According to LAK on r²SCAN geometries, an O atom (bonded to 1 In, 1 Ga and 1 Zn at 1.86 to 2.11 Å) in InGaZnO<sub>4</sub> in the amorphous phase (defect-free, quenched sample 8) (remark: such values missed their lab check; a learned potential made the glass) has a C_Q (e²qQ/h) of ¹⁷O of 4.07 MHz.